DFT results

BaY2S4 (space group Cmcm, orthorhombic) (300 K) was studied in r2SCAN+rVV10, where its lattice thermal conductivity equals 3.4 W/(m K), its isotopically pure lattice thermal conductivity equals 3.4 W/(m K), its lattice thermal conductivity in 100 nm grains equals 2.2 W/(m K), its lattice thermal diffusivity equals 2.2 mm²/s, its isochoric heat capacity equals 1.50 MJ/(m³ K) and its heat capacity weighted anharmonic linewidth percent of frequency equals 1.5. Valence-band holes in elpasolite Cs2AgBiCl6 was studied in r2SCAN with spin–orbit coupling, where its highest power factor over relaxation time (300 K) equals 16 ×10¹⁰ W/(m K² s), its highest power factor over relaxation time (600 K) equals 36 ×10¹⁰ W/(m K² s) and its highest power factor over relaxation time (900 K) equals 50 ×10¹⁰ W/(m K² s).